crystal	space group	theory	remark	result
Co2RuAl	Fm-3m	PBEsol	-	average DOS within approximately ±0.2 eV of the Fermi level 0.782 states/eV per atom; average v_F 2.907 10⁵ m/s; spin polarisation near the Fermi level -23.31 %; maximum site-projected spin moment 1.462 μB; direction-averaged Drude plasma frequency 4.814 eV; product of resistivity and electron mean free path, averaged over directions 8.776 10⁻¹⁶ Ω m²
LiSbS2	C2/c	r2SCAN+D3(BJ)	doubtful: it includes the strain energy of another functional's geometry	ΔH_f -0.86 eV/atom
Na8InHg3Pb4	P-6m2	PBE	-	ΔH_f -0.16 eV/atom
Cu2InScO4	P312	MACE-MPA-0+D3(BJ) (machine-learned potential)	-	isotropic shear modulus μ (Hill approximation) 34.12 GPa; modulus of elasticity (Hill average) 94.15 GPa; highest Gamma-point phonon wavenumber of the calculated cell 706.2 cm-1; energy relative to the ordered P-3m1 structure 26.83 meV per atom; Poisson's ratio (Hill) 0.380; speed of sound (longitudinal, polycrystalline) 5.701 km s⁻¹